| Crystal | Space group | Case | Functional | Remark | Result |
|---|---|---|---|---|---|
| MgMnAu2 | Fm-3m | - | r2SCAN+rVV10 | - | D(E) averaged from about 0.2 eV below to about 0.2 eV above E_F 0.356 states/eV per atom; average electron speed at the Fermi level 10.34 10⁵ m/s; spin polarization P close to the Fermi level -26.06 %; maximum atom-resolved spin moment 4.310 μB |
| Pt3S2Se2Te2 | Cm | neutral native sulfur interstitial (S_{i}), 36 atoms/cell | optB88-vdW | - | D(E) averaged from about 0.4 eV below to about 0.4 eV above E_F 0.261 states/eV per atom |
| InSr2SbO6 | P21/c | substitutional sulfur impurity at the oxygen site (S_{O}) (site 3 of 3), 1/24 substitution | r²SCAN | - | lattice parameter a 5.810 Å; b-axis lattice constant 5.851 Å; unit-cell parameter c 9.982 Å; mean dopant-site bond length (CN = 2) 2.364 Å; volume change per atom 3.067 % |
| Al5AuRu4 | P4/mmm | (1 0 1) face, slab thickness = 8.9 Å | rev-vdW-DF2 | - | workfunction 4.17 eV |
| Al3AgNi2 | P4/mmm | neutral nickel-on-silver antisite (Ni_{Ag}), 24 atoms/cell | GGA-PBEsol | - | D(E) averaged from about 0.4 eV below to about 0.4 eV above E_F 0.373 states/eV per atom |
| Zr2MgN3 | Pnma | (0 0 1) face, slab thickness = 9.5 Å | HSEsol | - | workfunction 2.45 eV |
| cubic boron nitride | - | substitutional arsenic impurity at the boron site (As_{B}), 1/27 substitution | revTPSS | doubtful: it includes the strain energy of another functional's geometry | energy of substitution 12.72 eV |
| USeO5 | P21/m | N substituting for O (site 1 of 3), 1 in 20 | rVV10 | - | total spin magnetic moment of the cell 1 μB; maximum atom-resolved spin moment 0.553 μB |
| MgCdO2 | Pmmn | neutral Cd-on-Mg antisite, 32-atom cell, from the pure elements | DFT-LDA | doubtful: it includes the strain energy of another functional's geometry | E_form 3.42 eV |
| MnPd11 | Immm | Ag substituting for Pd (site 2 of 5), 1 in 33 | r²SCAN | not the ground state | D(E) averaged from about 0.4 eV below to about 0.4 eV above E_F 1.108 states/eV per atom; spin polarization P close to the Fermi level -21.29 %; total spin magnetic moment of the cell 23.34 μB; maximum atom-resolved spin moment 4.278 μB |
| BiYCl6 | C2 | - | DD-r2SCANH | - | computed maximum bandgap in the neighbourhood of the Fermi energy 6.431 eV; computed energy gap between occupied and unoccupied states 6.431 eV |
| chalcopyrite zinc germanium phosphide | - | substitutional palladium impurity at the zinc site (Pd_{Zn}), 1/8 substitution | HSE | doubtful | energy of substitution 1.25 eV |
| AlAg | C2/m | (1 0 0) face, slab thickness = 8.2 Å | GGA-PBEsol | doubtful | D(E) averaged from about 0.2 eV below to about 0.2 eV above E_F 0.328 states/eV per atom |
| BiNiSe | P213 | (0 0 1) face, slab thickness = 6.1 Å | HISS | - | computed band-gap energy 0.57 eV |
| Ga2AgLa8 | C2/m | (1 0 0) face, slab thickness = 18.1 Å | HSE | doubtful: it includes the strain energy of another functional's geometry | surface energy per unit area 0.94 J m-2 |
| silver arsenate | P-43n | substitutional mercury impurity at the silver site (Hg_{Ag}), 1/12 substitution | v2-sregTM | - | D(E) averaged from about 0.4 eV below to about 0.4 eV above E_F 0.066 states/eV per atom |
| Zr5Si2As | Fmmm | - | r2SCAN+SOC | - | D(E) averaged from about 0.4 eV below to about 0.4 eV above E_F 0.776 states/eV per atom |
| Ir2CoPt | P4mm | Al substituting for Co, 1 in 8 | PBEsol+DMFT | - | maximum PM-phase persistent d-shell moment 0.767 μB; largest instantaneous d-electron local moment 1.637 μB |
| francium astatide | Pm-3m | (1 1 0) face, slab thickness = 16.5 Å | TASK | - | ionisation energy 4.88 eV |
| Pt3Nb | I4/mmm | - | MACE-MPA-0 (machine-learned potential) | - | C44 148.8 GPa; ν (Hill average) 0.317 |
| LaTi2Ga4 | - | (100) film, about 14 Å thick (on the ordered crystal's own axes) | HSE | - | computed band-gap energy 0.00 eV |
| CoAgCu4 | P4mm | (110) surface, 7.3 Å film | r2SCAN+rVV10 | - | surface energy per unit area 1.77 J m-2 |
| Ni7Ti | P-6m2 | neutral helium interstitial defect (He_{i}), supercell of 24 atoms, under nickel-rich conditions | SevenNet-0 (machine-learned potential) | - | E_form 0.01 eV |
| Ga2In3Sb5 | I-4m2 | (1 0 0) face, slab thickness = 9.0 Å | DFT-LDA | - | CBM depth below vacuum 4.22 eV |
| GaRh6Sc5 | Immm | - | GAM | doubtful: it includes the strain energy of another functional's geometry | formation enthalpy -0.90 eV/atom |
| Ba2LiAg3In4 | P-4m2 | - | TM | - | optical reflectance for 589 nm light 66.40 %; 589 nm refractive index 1.400; optical extinction coefficient at a wavelength of 589 nm 3.303; 193 nm refractive index 0.666; optical extinction coefficient at a wavelength of 193 nm 1.470 |
| Ga2InMg9 | P4/mmm | - | r²SCAN | - | D(E) averaged from about 0.4 eV below to about 0.4 eV above E_F 0.372 states/eV per atom |
| Mg2Sb3As | Cm | - | GGA-PBEsol | - | computed band-gap energy 0.00 eV |
| V2NbMoTe8 | Pmm2 | neutral H interstitial, 24-atom cell | BEEF-vdW | - | D(E) averaged from about 0.4 eV below to about 0.4 eV above E_F 0.462 states/eV per atom; spin polarization P close to the Fermi level -6.19 %; total spin magnetic moment of the cell 3.55 μB; maximum atom-resolved spin moment 1.004 μB |
| Au2CuPbTe4 | Fmm2 | - | HSEsol | - | D(E) averaged from about 0.4 eV below to about 0.4 eV above E_F 0.371 states/eV per atom |
| Y4ScAu5 | P4/mmm | (110) surface, 7.4 Å film | r²SCAN | - | mean nearest-neighbour (NN) spacing 2.954 Å; separation of the film's two opposite outermost atomic planes 5.082 Å; minimum interatomic distance 2.774 Å |
| BeSr3N2O | P4/mmm | (1 1 0) face, slab thickness = 13.2 Å | DFT-LDA | doubtful: it includes the strain energy of another functional's geometry | surface energy per unit area 0.69 J m-2 |